Calculated properties

At the GGA-PBEsol level, the (100) rutile VO2 surface (space group P42/mnm, no. 136) (t_film = 11.3 Å) shows a surface energy of 0.7 J/m². At the PET-OMAD-S (machine-learned potential) level, the (010) YScInN3 surface (space group Imm2, no. 44) (t_film = 7.1 Å) shows a surface energy of 1.0 J/m². At the GGA-PBEsol level, the (110) NaC surface (space group I41/acd, no. 142) (t_film = 11.9 Å) shows a surface energy of 0.5 J/m². At the GGA-PBEsol level, the (11-20) ferroelectric LiTaO3 surface (t_film = 10.3 Å) shows a surface energy of 1.3 J/m². According to GGA-PBE, the (11-20) Ba2AgAuBi2 surface (space group P-6m2, no. 187) (t_film = 7.5 Å) has a surface energy of 0.6 J/m². According to PET-OMat-S (machine-learned potential), the (110) Fe4Ni surface (space group I4/m, no. 87) (t_film = 8.8 Å) has a surface energy of 2.6 J/m². At the GGA-PBE level, the (11-20) surface of TiCrC2 (space group R-3m) (7.3 Å film) (remark: doubtful: it includes the strain energy of another functional's geometry) shows a surface energy of 2.9 J/m². At the PET-OMAD-S (machine-learned potential) level, the (010) surface of MnP-type PtGe (space group Pnma) (5.6 Å film) shows a surface energy of 1.4 J/m². According to DFT-LDA, the (001) TiSi2-type TiGe2 surface (t_film = 13.1 Å) (remark: doubtful: it includes the strain energy of another functional's geometry) has a surface energy of 1.9 J/m². According to GGA-PBE, the (11-20) surface of ScGaO3 (space group R3c) (7.8 Å film) has a surface energy of 1.3 J/m². At the GGA-PBE level, the (010) PdNiGeSi surface (space group Pmc21, no. 26) (t_film = 18.2 Å) shows a surface energy of 1.4 J/m². At the GGA-PBEsol level, the (0001) hcp Cu surface (space group P63/mmc, no. 194) (t_film = 16.6 Å) shows a surface energy of 1.6 J/m². In the lab, Cu (Fm-3m) shows a mean surface energy of 1.78 J/m². According to MEAM (force field), the (10-10) wurtzite AlN surface (t_film = 21.4 Å) has a surface energy of 1.6 J/m². At the GGA-PBEsol level, the (11-20) SbPbAsO6 surface (space group P312, no. 149) (t_film = 5.2 Å) (remark: doubtful: it includes the strain energy of another functional's geometry) shows a surface energy of 0.7 J/m². According to GGA-PBEsol, the (10-10) C14 TaMn2 surface (t_film = 12.3 Å) (remark: doubtful) has a surface energy of 3.5 J/m². According to GGA-PBEsol, the (11-20) surface of CdZnTe2 (space group P3m1) (8.8 Å film) has a surface energy of 0.2 J/m².